Simulation summary

monoclinic HfO2(001) between TiN(111) electrodes, model's 60 N atoms bonded to six Ti in the electrode in a stack | PBEsol on r2SCAN geometries (remark: atoms' shifts narrowly missed their lab check; one small model of the interface) | mean initial-state N 1s binding energy shift relative to the electrode-interior average 0.21 eV | N 1s ΔBE (initial state, min) vs. the electrode-interior average -0.07 eV | maximum initial-state contribution to the N 1s binding-energy shift, measured from the mean line inside the electrode 0.46 eV
Al0.25Ga0.75N capped with Si3N4 on its polar surfaces, model's 48 N atoms bonded to three Si in the amorphous Si3N4 in a stack | PBEsol on HSE06 geometries (remark: atoms' shifts narrowly missed their lab check; one small model of the interface; includes this model's interface dipole) | average N 1s binding-energy shift in the initial-state approximation, referenced to the mean of the nitrogen atoms inside the Al0.25Ga0.75N -0.46 eV | lowest value of the initial-state N 1s core-level shift (CLS) with the mean line inside the Al0.25Ga0.75N set to zero -1.29 eV | highest initial-state N 1s core-level shift with respect to the mean in the Al0.25Ga0.75N interior 0.18 eV
Si3N4-on-GaN heterostructure with (1-100) substrate orientation, model's 64 N atoms bonded to four Ga in the GaN in a stack | PBEsol on HSE06 geometries (remark: atoms' shifts narrowly missed their lab check; one small model of the interface) | average N 1s binding-energy shift in the initial-state approximation, referenced to the mean of the nitrogen atoms inside the GaN -0.03 eV | lowest value of the initial-state N 1s core-level shift (CLS) with the mean line inside the GaN set to zero -0.48 eV | highest initial-state N 1s core-level shift with respect to the mean in the GaN interior 0.19 eV